Calculations on an S atom (bonded to O of the surface) of adsorbed atomic S on a-HfO<sub>2</sub> (6.7 OH/nm²) (coverage 0.84 per nm²) with r2SCAN+rVV10 (remark: one small patch, and a learned potential made the glass; a bond of the surface opens) yield a bond length S-O (to the surface) of 1.74 Å and a height above the adsorbate-free surface's top heavy atom of -0.8 Å.